Computed values

We ran DFT-r2SCAN on a Ge dangling bond (backed by two Si and one Ge) with added F near the interface of SiO2 on relaxed Si0.5Ge0.5(001) (0.9 Å into the Si0.5Ge0.5 from interface 1) (remark: one site in one model; the site was built around H, so may be tight; a lower structure may be missing; not checked against measurements) and found that its energy change upon passivation, with atoms supplied by or released as F2 molecules and the Fermi energy at the center of the Si0.5Ge0.5 bandgap (negative when exothermic) is -3.96 eV and its reaction energy for defect + HF → passivated defect + 1/2 H2 (negative if exothermic), Fermi level at midgap of Si0.5Ge0.5 is -1.14 eV.
When substitutional carbon (C_O) with additional fluorine near the a-HfO2/a-In2O3 heterointerface (d_int = 6.4 Å (in a-In2O3, from interface #1)) is calculated with DFT-r2SCAN (remark: one site in one model; includes a wider rearrangement of the stack; a lower state of another sort isn't counted; an unsure charge correction; its depth differs with its charge; not checked against measurements), the energy of reaction for passivation, atoms referenced to F2 molecules, Fermi energy at midgap of a-In2O3 (negative = exothermic) is -2.90 eV and the reaction energy for passivating the defect with HF and liberating 1/2 H2, Fermi level at the middle of the amorphous In2O3 band gap (exothermic negative) is -0.09 eV.